Calculations on Tl$_{2}$CaMn$_{2}$Te$_{4}$ [C2/m] with DFT-HSE06 yield a magnetic moment per atom of 0.0 μB/atom.
Calculations on MnNi$_{2}$As [P4/mmm] with DFT-r2SCAN yield a magnetic moment per atom of 0.1 μB/atom.
Calculations on Fe$_{4}$IrAl$_{5}$ [P4/mmm] ((001) biaxial strain, ε = -0.8%) with DFT-PBEsol yield a magnetic moment per atom of 0.3 μB/atom.
With AM05, we obtain for Na$_{2}$PdNiO$_{4}$ [P2/m] (uud state) a magnetic moment per atom of 0.1 μB/atom.